[PET-OMat-S (machine-learned potential)] TaSe2, sheet, on the lattice of TaS2: wavenumber of the lowest-lying optical phonon at the Brillouin zone centre (negative if imaginary) = 139.9 cm⁻¹
[PET-OMat-S (machine-learned potential)] tetragonal GeO2, under uniaxial strain of +0.75% in the [110] direction: wavenumber of the lowest-lying optical phonon at the Brillouin zone centre (negative if imaginary) = 99.48 cm⁻¹